tetragonal Ti2N in P42/mnm, No. 136, oxygen interstitial defect, energetically preferred site, O with 6 Ti and 2 N neighbors, referenced to O2 gas | r²SCAN (remark: not checked against measurements) | E_sol (no ZPE): -4.31 eV | E_sol (with ZPE): -4.28 eV
amorphous sp²-bonded BN, one H2 molecule, at one cell's bottleneck, in a ring of 8 B and 8 N atoms, centred 2.03 Å from the nearest atom of the undisturbed glass, closest contact H to B 2.16 Å, at the transition state | r2SCAN+rVV10 (remark: the glass is a bond-switching model; for the intact gas, which may also react with the glass) | molecular Bader charge: 0.00 e | bond distance within the molecule: 0.742 Å | maximum atomic displacement of the glass: 0.23 Å | glass deformation energy E_def: 0.14 eV
MoBr* + H* → Mo* + HBr* on an Si-terminated tetragonal-phase MoSi2(112) slab | harmonic transition-state theory on r2SCAN+rVV10//rev-vdW-DF2 (remark: the same calculation in rev-vdW-DF2 missed its lab check on barriers) | log₁₀(k_1/s⁻¹), forward step, per site with θ = 1 for each adsorbed reactant, T = 200 °C: -16.2 | log₁₀(k_1/s⁻¹), forward step, per site with θ = 1 for each adsorbed reactant, T = 300 °C: -11.1 | log₁₀(k_1/s⁻¹), forward step, per site with θ = 1 for each adsorbed reactant, T = 400 °C: -7.5 | log₁₀(k_−1/s⁻¹), reverse step, per site with θ = 1 for each reacting adsorbate, T = 300 °C: 11.3
Cu native-oxide surrogate, Cu2O(100) with 5.6 bridging OH per square nanometer, reaction [C2H3O2]* + MoCl5 → Cl* + [C2H3O2]MoCl4* at a full inhibitor layer of acetic acid (bound by AcOH + OH* → C2H3O2* + H2O; 5.6 per nm²), less one molecule per cell,, A = 1.43 nm², P = 10 Pa | transition-state theory on HSE06-D3(BJ)//r2SCAN+rVV10 (remark: not checked against measurements; from a constrained structure, not a true saddle; the constraint may raise the top; with estimated vibrations) | log10 of the surface reaction rate constant relative to the adsorbed state, k in s⁻¹, T = 400 °C: 8.4
free pair of neutral xenon and lead atoms, lowest-lying state found, measured from the free-atom dissociation limit | scalar-relativistic PBE0 (remark: not checked against measurements) | potential energy of interaction with the atoms 0.4 Å apart: 9327.9 eV | potential energy of interaction with the atoms 0.45 Å apart: 6566.3 eV | potential energy of interaction with the atoms 0.5 Å apart: 4784.5 eV | potential energy of interaction with the atoms 0.6 Å apart: 2689.4 eV | potential energy of interaction with the atoms 0.7 Å apart: 1573.6 eV | potential energy of interaction with the atoms 0.8 Å apart: 969.2 eV
Si4O5N2/Si(001) interface, N atom (bonded to 3 Si at 1.71 to 1.75 Å; 2.2 Å from the defect's centre; 0.3 Å into the amorphous Si4O5N2 from the interface) at interstitial H (charge -1; 1.9 Å into the Si from the interface) in a stack | HSE06 ΔSCF (remark: atoms' shifts narrowly missed their lab check; one small model of the interface) | ΔBE (N 1s, same atom, with defect minus without): -1.12 eV
InGaZnO4 in P2/m, Mn on Ga's site, Ga and Zn ordered in rows, charge +2, spin 1, about Cs symmetry, nucleus: In with 6 O at 2.13 to 2.28 Å, 3.61 Å from the atom with the most spin, mean of 2 alike | r2SCAN on HSE06 geometries | site spin magnetisation (Voronoi-cell integration): 0.003 electrons
amorphous In-Ga-Zn oxide (In:Ga:Zn = 3:1:2), O atom (bonded to 2 In and 1 Zn at 2.01 to 2.12 Å), defect-free, quenched sample 5 | r2SCAN with semicore states (remark: such values missed their lab check; a learned potential made the glass) | ¹⁷O quadrupolar coupling constant C_Q: 5.54 MHz
dehydrated surface of amorphous SiO2 bearing strained, exposed Si centers and 1.4 free OH groups per square nanometer, reaction O-H* + B2H6 → O-B2H5* + H2, 1.45 nm² periodic slab model | rev-vdW-DF2//r2SCAN+rVV10 (remark: not checked against measurements; one patch of a glass that a learned potential made; other bonds change too; the slab has a lower form) | net reaction energy with reactants and products at infinite separation: -0.56 eV
the reaction CHCHCCHO* + O* → CHCHCCO* + OH* on Ir(111) | optB88-vdW//rev-vdW-DF2 (remark: the same calculation in rev-vdW-DF2 missed its lab check) | activation barrier from reactants adsorbed at infinite separation: 1.97 eV
monoclinic (P21/c) ZrO2 with Al on 3.12% of the cation sites and F on 1.56% of the anion sites, stress-free, one quasi-random Zr31AlO63F cell | PBEsol | mean static dielectric constant at fixed strain: 20.3 | lowest principal static dielectric constant at constant strain: 16.8 | intermediate principal low-frequency dielectric constant at constant strain, ionic plus electronic: 21.4 | highest principal component of the static clamped-strain permittivity: 22.7
InAs (space group F-43m) doped with 2.8×10²⁰ cm⁻³ Si occupying 1.56% of the As sublattice, periodic impurity array (q = 0), undoped r2SCAN+rVV10 latt. params., w/o SOC | TASK on r2SCAN geometries (remark: not checked against measurements) | no. of itinerant holes per dopant atom: 1